| Compound | Symmetry | Case | experimental value | Functional | Remark | Result |
|---|---|---|---|---|---|---|
| ScFeCo2 | Fm-3m | - | - | r2SCAN | - | theoretical band gap 0.0 eV |
| wolfram | - | - | mean surface energy = 2.9 J/m² (crystal-vapour) | r2SCAN | - | mean surface energy of the equilibrium shape 3.686 J/m²; flatness of the equilibrium shape 1; elongation of the equilibrium shape 1; sphericity of the equilibrium shape 0.97; formation energy of a 5 nm particle 0.451 eV per atom |
| Sr24BiSb7B8O24 | No. 164 | - | - | r²SCANh | - | net moment 0.0 μB per atom |
| Na15TlPt8H16F64 | C2 | - | - | r2SCAN | - | energy of formation -2.1 eV per atom |
| Zr4O5N2 | No. 8 | - | - | r²SCAN+rVV10 | - | volume 12 Å³ per atom |
| Al2CaSrSi2N6 | No. 1 | - | - | HSE06+D3 | - | net moment 0.0 μB per atom |
| NdB | Cmcm | - | - | vdW-DF3-opt2 | - | exfoliation energy 90.17 meV/Å² |
| Zn3Ca5 | No. 140 | (112) surface | - | r2SCAN | - | surface energy 0.6 J/m² |
| ZnBeSi2P4 | No. 82 | - | - | the study of doping limits (r²SCAN, against HSE06's band edges) | - | n-type doping limit below the conduction-band bottom -0.11 eV; p-type doping limit above the valence-band top 0.10 eV; higher doping limit 0.10 eV |
| Hg5SeS4 | P3m1 | - | - | r²SCAN+rVV10 | - | flatness of the equilibrium shape 1; mean surface energy of the equilibrium shape 0.336 J/m² |
| HgCuF4 | No. 140 | - | - | HSE06 | - | theoretical band gap 3.8 eV |
| Co3LaSi2 | No. 74 | (110) surface, no spin | - | r2SCAN | - | work function 3.9 eV |
| MoGe63 | No. 215 | - | - | r2SCAN | - | net moment 0.0 μB per atom |
| Co3Fe2Mn | No. 164 | - | - | r2SCAN | - | largest atomic moment 3.26 μB; magnetisation 2.36 T; size of the spin polarisation at Fermi level 78 %; lead of parallel spins over the best other order 210 meV per magnetic atom |
| ZrSc2O | No. 65 | (100) surface | - | r²SCAN+rVV10 | - | surface energy 1.5 J/m² |
| BiSn2Li5 | No. 139 | - | - | r²SCAN+rVV10 | - | mean energy of a set of vacancies 0.74 eV |
| Sc3BiS6 | No. 62 | - | - | r²SCAN+rVV10, without spin-orbit coupling, averaged at 300 K, over all directions | - | mean hole mass 1.23 mₑ |
| AlInMnSe4 | No. 82 | - | - | r2SCAN | - | energy of formation -0.9 eV per atom |
| CrAlO3 | No. 11 | - | - | r2SCAN | - | net moment 0.0 μB per atom |
| BaCa2(AsO4)2 | R-3 | - | - | r²SCAN+rVV10 | - | volume 13 Å³ per atom |
| Ge13Sb13Te32 | No. 1 | - | - | r²SCAN+rVV10 | - | energy of formation 0.0 eV per atom |
| 2H-copper(I) aluminate | - | - | - | r2SCAN | - | theoretical least direct gap 2.82 eV |
| Ba2Nb2TeO10 | Pbca | - | - | r²SCAN+rVV10 | - | net moment 0.0 μB per atom |
| Mg4Sc2C | No. 166 | - | - | r2SCAN | - | bulk modulus 52 GPa |
| Cd7Mg8CaO16 | No. 2 | - | - | r²SCANh | - | net moment 0.0 μB per atom |
| Sr4As2O | No. 139 | - | - | the study of doping limits (r²SCAN+rVV10, against HSE06's band edges) | - | n-type doping limit below the conduction-band bottom -0.46 eV; p-type doping limit above the valence-band top -0.21 eV; lower doping limit -0.46 eV |
| In6TeO12 | R-3 | (0001) surface | - | the study of adsorption in HSE06+D4 (starting from r²SCAN's structures) | at this coverage | adsorption energy of H by HSE06+D4 -0.256 eV |
| Mg2TeSe | No. 122 | - | - | r²SCAN+rVV10 | - | bulk modulus 44 GPa |
| WSi31 | No. 8 | - | - | HSE06 | - | theoretical band gap 1.1 eV |
| inverse spinel diiron nickel tetraoxide | No. 91 | - | NiFe2O4 (Fd-3m): formation enthalpy = -1081.1 kJ/mol, or -1.6007 eV/atom | r²SCAN+U | - | energy of formation -1.6 eV per atom |
| Sn7VO16 | R-3 | - | - | r²SCANh | - | theoretical band gap 2.5 eV |
| CuTaS3 | Pnma | - | - | r²SCAN+rVV10 | - | density 5.82 g/cm³; energy above competing phases -46 meV/atom; cohesive energy 5.26 eV/atom |